When RuAl(110) / SiO2(0001) α-quartz (O-terminated) coincidence interface containing interstitial H (one solute atom per 1.26 nm², matched at 10:6 surface cells, rotated by 0°, SiO2 strained by 1.1% and -1%) is calculated with r2SCAN (remark: not checked against measurements; an idealized interface, with no sites tried inside the SiO2; the partner has distorted; the fracture surfaces are metastable; may not be fully relaxed; the host has moments that may be an artifact; the interface was relaxed in a higher electronic state; the conductor would break within itself first; the bare oxygen-rich face may have a lower form), the free-surface segregation energy from an interstitial site in bulk RuAl (negative if bound), solute on the RuAl fracture surface is -1.05 eV.